Calculated properties

r2SCAN on r2SCAN+rVV10 geometries gives an O atom (bonded to C and Hf, and to Hf of the surface; one of 2 alike) of intact adsorbed Hf(OiPr)4 on hydroxylated monoclinic HfO₂(1̄11) surface (2.3 terminal OH/nm², 2.3 bridging OH/nm²) (coverage 0.57 per nm²) a ground-state Bader charge of O of -1.24 e, a final-state Bader charge of O, including the core-hole charge of -0.74 e, an adsorbate Bader electron gain in the core-hole state (overstates charge transfer) of 0.19 and a spread of the O 1s initial-state shifts across like atoms (highest minus lowest) of 0.08 eV.